formula; space group; system; functional; remark; result
Pd2Zn3; R-3m; -; DFT-r2SCAN; -; "lattice constant a 4.196 Å; lattice constant c 13.81 Å; density 9.673 g/cm³; mean distance to the nearest neighbour 2.587 Å"
CaCuTeF; P4/nmm; (001) biaxial strain, ε = +1.5%; SevenNet-0 (machine-learned potential); -; lowest optical phonon at the zone centre (negative if imaginary) -37.32 cm⁻¹
MgGa5; P-62m; -; HISS; doubtful; density of states within about 0.2 eV of the Fermi level 0.356 states/eV per atom
Mg2Rh3In; Cmmm; -; DFT-HSE06; -; bulk modulus 144 GPa
BaGa; R-3m; uniaxial strain ∥ [11-20]: +1.5%; PET-OMat-S (machine-learned potential); -; lowest optical phonon at the zone centre (negative if imaginary) 29.82 cm⁻¹
Pt3Al; Fm-3m; -; DFT-r2SCAN; -; "density of states within about 0.2 eV of the Fermi level 0.532 states/eV per atom; mean Fermi velocity 4.662 10⁵ m/s"
Pt3Pd3Ag3CdIn2; Cmm2; -; DFT-r2SCAN; without LO-TO splitting; highest zone-center phonon 186 cm⁻¹
Yb2BiTe; R-3m; -; DFT-r2SCAN; doubtful: it relaxed to a cell whose proportions differ from the given one's by over 8%; lowest optical phonon at the zone centre (negative if imaginary) 68.42 cm⁻¹